Calculated properties

## CsInS2 [R-3m]
MACE-MPA-0 (machine-learned potential) results
lowest zone-centre optic mode frequency (negative when imaginary): 54.44 cm⁻¹

## InAl2P2As [Imm2, #44]
PET-OMAD-S (machine-learned potential) results
lowest zone-centre optic mode frequency (negative when imaginary): 65.99 cm⁻¹

## BaLaTi2C5 [P4/mmm, #123]
SevenNet-l3i5 (machine-learned potential) results
lowest zone-centre optic mode frequency (negative when imaginary): 72.56 cm⁻¹

## Co4Pd3Ni2 [C2/m, #12]
EAM (force field) results
lowest zone-centre optic mode frequency (negative when imaginary): 123.2 cm⁻¹

## LaFI2 [R3m, #160]
vdW-DF-cx results
lowest zone-centre optic mode frequency (negative when imaginary): 69.24 cm⁻¹

## Pd2NiSi4 [C2/m, #12]
HSE06 hybrid DFT results
lowest zone-centre optic mode frequency (negative when imaginary): 53.63 cm⁻¹

## LiTaTe2 [P63/mmc, #194]
WC results
lowest zone-centre optic mode frequency (negative when imaginary): 33.61 cm⁻¹

## Fe2Co2Ni3 [Cmmm, #65]
SevenNet-0 (machine-learned potential) results
lowest zone-centre optic mode frequency (negative when imaginary): -63.78 cm⁻¹